Computed values

At the PBEsol level, Sc- and V-codoped o-Hf0.5Zr0.5O2 (Pca2₁), Sc at 9.38% and V at 9.38% of the cation sublattice (stress-free, one quasi-random Hf13Zr13Sc3V3O64 cell, single domain, axis 1 the long one and 3 along the polarization as counted from fluorite) (remark: not checked against measurements; uncertain, as one strain is very soft) shows a piezoelectric coefficient d31 of -3.8 pm/V, a piezoelectric coefficient d32 of -0.1 pm/V, a piezoelectric coefficient d15 of -62.4 pm/V and a piezoelectric coefficient d24 of -19.7 pm/V.